Calculated properties

[r²SCAN] α-chromia (remark: not the ground state): wavenumber of the lowest-lying optical phonon at the Brillouin zone centre (negative if imaginary) = 247.6 cm-1